Compound; Space group; Theory; Remark; Formation enthalpy [eV per atom]
SiGe; Imm2; r²SCAN+rVV10; -; 0.01
Sn2GeAs4; P21/m; r²SCAN; -; 0.17
LaBiFe2O6; P4/mmm; PBE; doubtful: it includes the strain energy of another functional's geometry; -1.63
Sr2Sn2As3Cl3; Cm; PET-OMAD-S (machine-learned potential); doubtful: it includes the strain energy of another functional's geometry; -1.05